Computed values

Formula & Case & Theory & Remark & Result \\
\hline
amorphous indium-zinc oxide (1:2 In:Zn) & O atom (bonded to 1 In and 3 Zn; 2.88 Å from the defect) at an O vacancy (charge +2; the missing O was bonded to 1 In and 3 Zn; nearest metals Zn at 2.0 Å, Zn at 2.2 Å, In at 2.4 Å, Zn at 2.7 Å and Zn at 3.3 Å) & r²SCAN & such values missed their lab check; a learned potential made the glass; includes a lasting rearrangement of the glass & ¹⁷O quadrupolar coupling constant C_Q -2.31 MHz; asymmetry parameter of the nuclear quadrupole interaction 0.30 \\
amorphous InGaZnO4 of low density (4.75 g/cm³) & O atom (bonded to 1 In, 1 Ga and 1 Zn at 1.81 to 2.14 Å), defect-free, quenched sample 4 & HSE06 on r²SCAN geometries & such values missed their lab check; a learned potential made the glass & ¹⁷O quadrupolar coupling constant C_Q 5.70 MHz \\
a-InGaZnO (In:Ga:Zn = 2:1:1) & O atom (bonded to 3 In; 2.99 Å from the defect) at an O vacancy (charge +2; the missing O was bonded to 4 In; nearest metals In at 2.1 Å, In at 2.2 Å, In at 2.6 Å, In at 2.9 Å and In at 3.5 Å) & LAK on r²SCAN geometries & such values missed their lab check; a learned potential made the glass & ¹⁷O quadrupolar coupling constant C_Q 4.41 MHz \\
a-InGaZnO (In:Ga:Zn = 1:3:2) & O atom (bonded to 2 Ga and 1 Zn; 3.88 Å from the defect) at interstitial H (charge +1; as a hydroxyl; nearest metals Ga at 2.3 Å, Zn at 2.4 Å, Zn at 2.7 Å, Zn at 2.7 Å and Ga at 3.2 Å) & HSE06 on r²SCAN geometries & such values missed their lab check; a learned potential made the glass & ¹⁷O quadrupolar coupling constant C_Q 5.02 MHz \\
amorphous In-Ga oxide (In:Ga = 1:1) & O atom (neighbours In at 2.11 Å (which has 5 O), In at 2.14 Å (6 O), In at 2.19 Å (5 O), In at 2.55 Å (5 O); 3.18 Å from the defect) at an O vacancy holding one H (charge +1; as H on metal; the missing O was bonded to 3 In; nearest metals In at 2.0 Å, In at 2.2 Å, In at 2.5 Å, Ga at 3.4 Å and In at 3.4 Å) & HSE06 on r²SCAN geometries & such values missed their lab check; a learned potential made the glass; the sign means little, as η is near 1 & ¹⁷O quadrupolar coupling constant C_Q -2.97 MHz; asymmetry parameter of the nuclear quadrupole interaction 0.77 \\
a-InGaZnO (In:Ga:Zn = 4:2:3) & O atom (bonded to 2 In, 1 Ga and 1 Zn; 2.28 Å from the defect) at an O vacancy holding one H (charge -1; as H on metal; the missing O was bonded to 2 In and 2 Zn; nearest metals Zn at 1.8 Å, Zn at 1.9 Å, In at 2.1 Å, In at 2.5 Å and Zn at 3.6 Å) & HSE06 on r²SCAN geometries & such values missed their lab check; a learned potential made the glass; it may ionize in a larger cell; metals trap two of the electrons, and in HSE06 such forms are almost never as stable as charge +1 & ¹⁷O quadrupolar coupling constant C_Q 1.24 MHz \\
a-InGaZnO (In:Ga:Zn = 1:4:1) & O atom (bonded to 1 In and 2 Ga at 1.83 to 2.27 Å), quenched sample no. 1, free of defects & LAK on r²SCAN geometries & such values missed their lab check; a learned potential made the glass & ¹⁷O quadrupolar coupling constant C_Q 4.72 MHz \\
a-InGaZnO (In:Ga:Zn = 3:2:1) & O atom (bonded to 3 Ga; 1.75 Å from the defect) at interstitial H (charge +1; as a hydroxyl; nearest metals In at 2.4 Å, In at 2.6 Å, Ga at 2.6 Å, Ga at 2.6 Å and Zn at 2.7 Å) & r²SCAN & such values missed their lab check; a learned potential made the glass & ¹⁷O quadrupolar coupling constant C_Q 4.72 MHz; asymmetry parameter of the nuclear quadrupole interaction 0.42 \\
a-InGaZnO (In:Ga:Zn = 1:1:2) & O atom (bonded to 2 In, 1 Ga and 1 Zn; 2.99 Å from the defect) at an O vacancy (charge +2; the missing O was bonded to 1 In, 1 Ga and 2 Zn; nearest metals Zn at 2.4 Å, Zn at 2.4 Å, Ga at 2.6 Å, Zn at 3.3 Å and Ga at 3.4 Å) & LAK on r²SCAN geometries & such values missed their lab check; a learned potential made the glass; includes a lasting rearrangement of the glass & ¹⁷O quadrupolar coupling constant C_Q -3.46 MHz \\
amorphous gallium-zinc oxide (1:5 Ga:Zn) & O atom (neighbours Ga at 1.84 Å (which has 3 O), Zn at 1.98 Å (4 O), Zn at 2.01 Å (4 O), Zn at 2.26 Å (5 O); 2.86 Å from the defect) at an O vacancy (charge 0; the missing O was bonded to 2 Ga and 1 Zn; nearest metals Ga at 1.4 Å, Ga at 1.6 Å, Zn at 1.7 Å, Zn at 3.3 Å and Zn at 3.4 Å) & r²SCAN & such values missed their lab check; a learned potential made the glass & ¹⁷O quadrupolar coupling constant C_Q 3.55 MHz; asymmetry parameter of the nuclear quadrupole interaction 0.21 \\
amorphous In-Ga-Zn oxide (In:Ga:Zn = 2:1:3) & O atom (bonded to 1 In and 2 Zn; 3.30 Å from the defect) at an O vacancy holding one H (charge +1; as H on metal; the missing O was bonded to 1 In, 2 Ga and 1 Zn; nearest metals Ga at 1.8 Å, Zn at 2.0 Å, Ga at 2.3 Å, In at 2.6 Å and In at 3.3 Å) & LAK on r²SCAN geometries & such values missed their lab check; a learned potential made the glass & ¹⁷O quadrupolar coupling constant C_Q 5.09 MHz \\
a-InGaZnO (In:Ga:Zn = 10:1:1) & O atom (bonded to 3 In; 3.28 Å from the defect) at an O vacancy (charge 0; the missing O was bonded to 2 In and 1 Zn; nearest metals In at 1.7 Å, In at 1.9 Å, Zn at 2.1 Å, In at 3.4 Å and In at 3.5 Å) & HSE06 on r²SCAN geometries & such values missed their lab check; a learned potential made the glass; it may ionize in a larger cell & ¹⁷O quadrupolar coupling constant C_Q 4.25 MHz \\
amorphous gallium-zinc oxide (5:1 Ga:Zn) & O atom (bonded to 3 Ga; 3.40 Å from the defect) at an O vacancy (charge 0; the missing O was bonded to 2 Ga and 1 Zn; nearest metals Ga at 1.6 Å, Ga at 1.8 Å, Zn at 2.5 Å, Ga at 3.0 Å and Ga at 3.3 Å) & HSE06 on r²SCAN geometries & such values missed their lab check; a learned potential made the glass & ¹⁷O quadrupolar coupling constant C_Q 5.78 MHz \\
a-InGaZnO (In:Ga:Zn = 2:2:1) & O atom (bonded to 2 In and 1 Zn; 2.12 Å from the defect) at interstitial H (charge +1; as a hydroxyl; nearest metals Ga at 2.5 Å, Zn at 2.6 Å, In at 2.8 Å, In at 2.8 Å and In at 3.0 Å) & LAK on r²SCAN geometries & such values missed their lab check; a learned potential made the glass & ¹⁷O quadrupolar coupling constant C_Q 3.96 MHz \\
amorphous In-Ga-Zn oxide (In:Ga:Zn = 1:2:1) & O atom (bonded to 2 In and 1 Ga; 2.96 Å from the defect) at an O vacancy (charge 0; the missing O was bonded to 3 In and 1 Ga; nearest metals In at 1.3 Å, Ga at 2.0 Å, In at 2.4 Å, In at 2.5 Å and Zn at 3.1 Å) & LAK on r²SCAN geometries & such values missed their lab check; a learned potential made the glass & ¹⁷O quadrupolar coupling constant C_Q 5.37 MHz \\
a-InGaZnO (In:Ga:Zn = 5:1:6) & O atom (bonded to 2 In and 1 Zn; 2.70 Å from the defect) at an O vacancy holding one H (charge +1; as H on metal; the missing O was bonded to 1 In, 1 Ga and 1 Zn; nearest metals Ga at 1.8 Å, Zn at 2.0 Å, In at 2.5 Å, Zn at 3.3 Å and In at 3.8 Å) & LAK on r²SCAN geometries & such values missed their lab check; a learned potential made the glass & ¹⁷O quadrupolar coupling constant C_Q 5.05 MHz \\
amorphous Ga2O3 & O atom (bonded to 3 Ga; 2.65 Å from the defect) at interstitial H (charge -1; as a hydroxyl; nearest metals Ga at 2.5 Å, Ga at 2.5 Å, Ga at 2.8 Å, Ga at 3.0 Å and Ga at 3.0 Å) & HSE06 on r²SCAN geometries & such values missed their lab check; a learned potential made the glass; metals trap two of the electrons, and in HSE06 such forms are almost never as stable as charge +1; includes a lasting rearrangement of the glass & ¹⁷O quadrupolar coupling constant C_Q 4.75 MHz \\
amorphous indium-zinc oxide (1:1 In:Zn) & O atom (bonded to 2 In and 2 Zn at 1.98 to 2.38 Å), quenched sample no. 3, free of defects & r²SCAN with semicore states & such values missed their lab check; a learned potential made the glass & ¹⁷O quadrupolar coupling constant C_Q 1.69 MHz \\
amorphous indium-zinc oxide (1:3 In:Zn) & O atom (bonded to 1 In and 3 Zn; 2.77 Å from the defect) at interstitial H (charge -1; as a hydroxyl; nearest metals Zn at 2.3 Å, Zn at 2.4 Å, In at 2.7 Å, Zn at 2.7 Å and Zn at 2.8 Å) & LAK on r²SCAN geometries & such values missed their lab check; a learned potential made the glass; it may ionize in a larger cell; metals trap two of the electrons, and in HSE06 such forms are almost never as stable as charge +1 & ¹⁷O quadrupolar coupling constant C_Q 3.04 MHz \\
amorphous indium-gallium oxide (1:5 In:Ga) & O atom (bonded to 1 In and 3 Ga; 3.89 Å from the defect) at interstitial H (charge +1; as a hydroxyl; nearest metals Ga at 2.4 Å, Ga at 2.6 Å, In at 2.7 Å, Ga at 2.9 Å and Ga at 3.6 Å) & r²SCAN & such values missed their lab check; a learned potential made the glass & ¹⁷O quadrupolar coupling constant C_Q -2.68 MHz; asymmetry parameter of the nuclear quadrupole interaction 0.68 \\
a-InGaZnO (In:Ga:Zn = 2:1:2) & O atom (bonded to 2 Ga and 1 Zn; 2.93 Å from the defect) at interstitial H (charge -1; as a hydroxyl; nearest metals Zn at 2.3 Å, Ga at 2.5 Å, Ga at 2.5 Å, Zn at 2.6 Å and Zn at 2.8 Å) & LAK on r²SCAN geometries & such values missed their lab check; a learned potential made the glass; metals trap two of the electrons, and in HSE06 such forms are almost never as stable as charge +1 & ¹⁷O quadrupolar coupling constant C_Q 4.14 MHz \\
a-InGaZnO (In:Ga:Zn = 3:1:2) & O atom (bonded to 1 In and 3 Zn; to 1 In and 4 Zn without the defect; 2.91 Å from the defect) at an O vacancy holding one H (charge -1; as H on metal; the missing O was bonded to 2 In, 1 Ga and 1 Zn; nearest metals Zn at 1.9 Å, Ga at 2.0 Å, In at 2.1 Å, In at 2.4 Å and Ga at 3.4 Å) & HSE06 on r²SCAN geometries & such values missed their lab check; a learned potential made the glass; it may ionize in a larger cell; metals trap two of the electrons, and in HSE06 such forms are almost never as stable as charge +1 & ¹⁷O quadrupolar coupling constant C_Q 1.78 MHz \\
amorphous gallium-zinc oxide (2:1 Ga:Zn) & O atom (bonded to 3 Ga; 3.95 Å from the defect) at interstitial H (charge -1; as a hydroxyl; nearest metals Zn at 2.6 Å, Zn at 2.6 Å, Zn at 2.6 Å, Zn at 2.7 Å and Zn at 2.7 Å) & HSE06 on r²SCAN geometries & such values missed their lab check; a learned potential made the glass; metals trap two of the electrons, and in HSE06 such forms are almost never as stable as charge +1; includes a lasting rearrangement of the glass & ¹⁷O quadrupolar coupling constant C_Q 4.88 MHz \\
amorphous In-Ga-Zn oxide (In:Ga:Zn = 1:3:6) & O atom (bonded to 2 In, 1 Ga and 1 Zn; 3.34 Å from the defect) at an O vacancy (charge +2; the missing O was bonded to 1 In, 1 Ga and 1 Zn; nearest metals Ga at 2.3 Å, Zn at 2.4 Å, In at 2.5 Å, Ga at 2.7 Å and Zn at 3.2 Å) & r²SCAN & such values missed their lab check; a learned potential made the glass & ¹⁷O quadrupolar coupling constant C_Q 4.73 MHz; asymmetry parameter of the nuclear quadrupole interaction 0.22 \\